Q: What does DFT (PBEsol) give for MnFe2Co3 (P2/m) (remark: doubtful: the cells may be in different spin or electronic states, so their differences needn't come from the stated change)?
A: The lowest optical phonon at the zone centre (negative if imaginary) is 142.1 cm⁻¹.